DFT results

| formula | space group | case | method | remark | result |
|---|---|---|---|---|---|
| SrPd5 intermetallic | No. 191 | cell and coordinates from the r²SCAN meta-GGA | LAK + Boltzmann transport with a constant mean free path | not checked against measurements | relative resistivity change in a transverse magnetic field (orbital effect, averaged over three axes, B times mean free path of 100 T nm) 2.2 %; relative resistivity change in a transverse magnetic field (orbital effect, averaged over three axes, B times mean free path of 1000 T nm) 44 %; longitudinal orbital MR ratio [ρ(B) − ρ(0)]/ρ(0) at Bℓ = 100 T nm, three-axis mean 1.1 %; longitudinal orbital MR ratio [ρ(B) − ρ(0)]/ρ(0) at Bℓ = 1000 T nm, three-axis mean 18 % |
| cleavage of free SeHCl⁺ into SeH and Cl with the charge retained on the Cl fragment | - | - | ωB97M-V//ωB97X-D3(BJ) | not checked against measurements | 0 K dissociation energy 6.04 eV |
| cyclo[C(CCH)CHCH(O)CHCHCH] adsorbed on Mo(111) | - | - | optB88-vdW//rev-vdW-DF2 | the same calculation in rev-vdW-DF2 missed its lab check | formation energy E_f with respect to gaseous CH4, H2O and H2 6.65 eV |
| Al/Ir-terminated IrAl(110) with adsorbed CO | - | - | rev-vdW-DF2 | this method missed its lab check | E_ads (negative if bound) -2.19 eV; formation energy E_f with respect to gaseous CH4, H2O and H2 0.56 eV |
| a-InGaZnO4 (cooling rate 270 K/ps) | - | Ga atom (bonded to 4 O at 1.80 to 1.89 Å), defect-free, melt-quenched sample 6 | LAK on r2SCAN geometries | such values missed their lab check; a learned potential made the glass | NQCC C_Q for Ga-71 20.9 MHz |
| wurtzite GaN with 16.7% Sc on the cation sublattice | - | (0001) epitaxial film, -1% biaxial strain, alloy modeled by one Ga40Sc8N48 SQS | r2SCAN+rVV10 | not checked against measurements | a-axis length 3.203 angstrom; c lattice parameter 5.234 angstrom |
| α-quartz O2Si | No. 154 | P_{Si}-F_{O} complex, charge -1, spin 1/2, about C1 symmetry, nucleus: P with 3 O at 1.62 to 1.74 Å and 1 Si at 2.47 Å, part of the defect and with the most spin | DFT-HSE06 | this charge is never the stable one | ∫(ρ↑ − ρ↓) dV over the atom's Voronoi cell 0.402 electrons; PAW-sphere s spin population of the atom 0.038 electrons; integrated p spin density inside the atomic PAW sphere 0.145 electrons; Nd↑ − Nd↓ in the atom's PAW sphere 0.048 electrons |
| Ge | Fd-3m | in shear on (111) along [-1-12], other stresses relaxed | RPBE | - | true (Cauchy) shear stress when sheared by 21% 7.11 GPa |
| dissociation of adsorbed Mo(PF3) into adsorbed Mo and adsorbed PF3 on the Si-terminated Mo3Si(110) surface | - | - | rev-vdW-DF2 | this method puts whole depositions too far uphill | reaction energy E_rxn, non-interacting separate adsorbates -0.04 eV |
| wurtzite AlN with In on 25% of the cation sites, with the dopants confined to every second basal plane | - | stress-free, Al36In12N48 cell | r2SCAN+rVV10 | this method missed its lab check | ion-clamped dielectric constant perpendicular to c 4.79; extraordinary component of the high-frequency dielectric tensor, E ∥ c 5.03 |
| YAG (Y3Al5O12) | Ia-3d | Zr on Al's site, on the 16a site with 6 O neighbours at a mean 1.92 Å | r2SCAN with HSE06 band edges + a polaron self-interaction correction | less sure for a partly filled d or f shell; the host's gap may be too narrow; this method missed its lab check | (+/0) CTL above the VBM 5.31 eV; (+/0) CTL below the CBM 0.94 eV |
| clean AlAs (110) | - | reaction Bi (adatom) + As (top layer) → Bi (top layer) + As (adatom) (an adatom's exchange into the top layer), 1.36 nm² simulation cell | HSE06-D3(BJ)//r2SCAN+rVV10 | not checked against measurements; a lower path may exist | activation barrier 1.72 eV; barrier for the reverse reaction 0.79 eV |
| gas-phase dissociation WO2Me2 → WO2Me + CH3 | - | - | PBE0-D3(BJ)//ωB97X-D3(BJ) | not checked against measurements | ΔE_diss(0 K) 3.52 eV |
| the gas-phase dissociative ionization e⁻ + RhOCl2 → RhCl2 + O⁺ + 2 e⁻ | - | - | CCSD(T)//ωB97X-D3(BJ) | not checked against measurements; some of this molecule's thresholds have a large triples correction | thermodynamic energy threshold E_thr at 0 K 17.16 eV |
| aqueous cleavage of the Si-H bond of Si(SiH3)3-H (a cluster model of silicon) by HF with acetic acid | - | with 3 extra waters treated explicitly, 1 mol L⁻¹ preassembled etchant, direct pathway involving no adduct | ωB97M-V/SMD//B3LYP-D4 | this method missed its lab check; the change with temperature is unreliable | maximum Gibbs energy rise from the reactants or any minimum to a later transition state at 80 °C 99.3 kJ/mol; per-bond log10 TST rate (rate in s⁻¹) for 1 M preassociated etchant at T = 80 °C -1.8 |
| the reaction SiH2* → SiH* + H* on Ru(0001) | - | - | optB88-vdW//rev-vdW-DF2 | not checked against measurements | reaction energy E_rxn, non-interacting separate adsorbates -0.11 eV |
| SiH3Cl adsorbed at the (011) face of IrSi with Si termination (axis convention b < a < c) | - | - | rev-vdW-DF2 | some starts fell apart, so it may be short-lived | adsorption-induced change in zero-point energy 0.01 eV; net Bader charge of the adsorbate 0.02 e; work-function difference between the surface with and without the adsorbate, one adsorbate per 1.57 nm² -0.32 eV; highest harmonic vibrational frequency of the adsorbate 2207 cm^-1 |
| gas-phase reaction CH3CH2CCH → CH2CCH + CH3 | - | - | CCSD(T)//PBE0-D3(BJ) | - | reaction enthalpy at 298 K 327.8 kJ/mol |
| β-Si3N4(0001) with 6.0 OH and 6.0 NH per nm² | - | ordered monolayer of the silanetriol C10H7F17O3Si (O-H* + R-Si(OH)3 → O-Si(OH)2R* + H2O, R = 1H,1H,2H,2H-perfluorodecyl), 2 molecules per nm², 1 per cell | rev-vdW-DF2 | the silanes aren't cross-linked | tail gauche bond count 0 per cell; average number of bonds to the surface 1 per molecule; length of the bond between the molecule's silicon atom and the surface oxygen atom 1.64 angstrom |
| amorphous InGaZnO_x (In/Ga/Zn molar ratio 2/1/3) | - | Ga atom (bonded to 5 O; to 4 O without the defect; 3.46 Å from the defect) at interstitial H (charge -1; as a hydroxyl; nearest metals Zn at 2.4 Å, Zn at 2.5 Å, In at 2.6 Å, In at 2.6 Å and In at 2.7 Å) | LAK on r2SCAN geometries | such values missed their lab check; a learned potential made the glass; metals trap two of the electrons, and in HSE06 such forms are almost never as stable as charge +1; includes a lasting rearrangement of the glass | NQCC C_Q for Ga-71 12.6 MHz |
| a shorted capacitor of polar (Pca21) Hf0.5Zr0.5O2 (001) between Mo(110) electrodes | - | 8 cation planes thick, ordered alloy, bcc Mo strained to fit the film, abrupt single-domain model, polarization counted from cubic fluorite, with 1/2 O added for each outermost cation at its top interface, polarized away from the top interface | LDA on r2SCAN+rVV10 geometries | not checked against measurements; includes any change in the interface's reconstruction | uncorrected ΔEox (stoichiometric → oxidised interface, vs. O2 at 0 K) -4.42 eV per O added |
| fluorinated (-111) surface of monoclinic ZrO2 with 18.0 F atoms per nm² | - | reaction ZrH* + F* + SiH4(g) → ZrH2* + SiH3F(g) at a top Zr atom (originally bonded to already come out onto the surface, 6.4 Å from its site, and has 6 F), after surface restructuring, in a cell of 1.33 nm² | ωB97M-V//r2SCAN+rVV10 | not checked against measurements; includes a rearrangement of the surface; the surface has many rebuilt forms, and lower ones may exist; the surface is metastable, as it has a lower form | reaction energy of the ligand's uptake 0.78 eV |
| gaseous Ni(CO)3(NCMe) | - | NCMe: acetonitrile | PBE0-D3(BJ) | - | molecular dipole moment 6.87 D; E_HOMO -6.47 eV; calculated H-L gap 5.64 eV; zero-point vibrational energy 186.3 kJ/mol; S⦵(298 K) 462 J/(mol K); harmonic frequency of the strongest IR band 2105 cm^-1 |
| H-loss channel forming SiH(NSi2H6)⁻ in DEA to gaseous SiH2(NSi2H6) | - | - | ωB97M-V//ωB97X-D3(BJ) | not checked against measurements | thermodynamic energy threshold E_thr at 0 K 1.48 eV |
| adlayer of atomic O on Al-terminated γ-TiAl(110) | - | periodic surface cell of 1.37 square nanometres | r2SCAN+rVV10//rev-vdW-DF2 | not checked against measurements; the slab's lower magnetic state isn't used | ΔEf per adsorbate at 0.7 nm^-2 vs. O2(g), mean -4.57 eV |
| tetragonal (P42/nmc) Hf0.5Zr0.5O2 with Er on 12.5% of the cation sites and compensating vacancies on 3.12% of the O sites | - | stress-free, one quasi-random Hf14Zr14Er4O62 cell | DFT-PBEsol | not checked against measurements; 4f levels left out | calculated Eg (counting any defect levels) 4.0 eV |
| H loss from cyclo[CCH2CH2CHCHCHCH2CH]* to the surface, giving cyclo[CCCH2CH2CHCHCHCH2]* + H*, on Rh(211) | - | - | harmonic transition-state theory on r2SCAN+rVV10//rev-vdW-DF2 | the same calculation in rev-vdW-DF2 missed its lab check on barriers; the slab's lower magnetic state isn't used | 200 °C forward rate constant, log10(k/s⁻¹) 11.1; 300 °C forward rate constant, log10(k/s⁻¹) 11.4; 400 °C forward rate constant, log10(k/s⁻¹) 11.7; log10 of the reverse reaction rate per site in s⁻¹ at unit coverages and 300 °C 3.5 |
| m-O2Zr | - | N_{i} | DFT-r2SCAN | the spin is unsure; a lower state may be missing; the guest may have taken a host atom's site | number of unpaired electrons (q = -3) 0.0 |
| gas-phase dissociative electron attachment e⁻ + Si(CH2SiMe3)Cl3 → Si(CH2SiMe3)Cl2 + Cl⁻ | - | - | PBE0-D3(BJ)//ωB97X-D3(BJ) | not checked against measurements | thermodynamic energy threshold E_thr at 0 K 1.14 eV |
| a 5-layer stack of InSe in AbbA BccB CaaC AbbA BccB stacking | - | sites lettered from the bottom, anions in capitals | rev-vdW-DF2 | not checked against measurements | interlayer distance between the facing atomic planes of layers 1 and 2 from the bottom 3.010 angstrom; interlayer distance between the facing atomic planes of layers 2 and 3 from the bottom 3.007 angstrom; interlayer distance between the facing atomic planes of layers 3 and 4 from the bottom 3.007 angstrom; interlayer distance between the facing atomic planes of layers 4 and 5 from the bottom 3.011 angstrom |
| polar orthorhombic (Pca21) Hf0.5Zr0.5O2 with uncompensated vacancies on 1.56% of the O sites | - | (001) film at +2% biaxial strain, one quasi-random Hf16Zr16O63 cell | DFT-r2SCAN | not checked against measurements | a-axis length 5.369 angstrom; b-axis length 5.153 angstrom; c lattice parameter 5.014 angstrom |
| gas-phase reaction Rh(hfac)(chd) → Rh(hfac) + chd | - | chd: 1,3-cyclohexadiene, hfac: hexafluoroacetylacetonato | ωB97M-V//PBE0-D3(BJ) | not checked against measurements; unsure, as CCSD(T) disagrees; a ground state's spin is unsure | bond dissociation enthalpy at 298 K 292.3 kJ/mol; ΔG_rxn at 298 K and 1 bar 229 kJ/mol; ΔG_rxn at 500 K and 1 bar 184 kJ/mol; ΔG_rxn at 700 K and 1 bar 139 kJ/mol |